First-principles data

Task: estimate the r2SCAN+rVV10 result for the etch step (*O)3SiF + HF(g) → (*O)2SiF2 + *OH (HF breaking the Si-O back bond; biaxially strained by +2%) on α-cristobalite SiO₂(101) at a single-silanol coverage of 4.9 groups/nm² (1.70 nm² supercell) (remark: not checked against measurements).
Answer: adsorption energy before reaction (negative if bound) -0.75 eV, reaction energy (from the separated reactants to the product) -0.20 eV and reaction energy (from the separated reactants to the product, at the best site found) -0.45 eV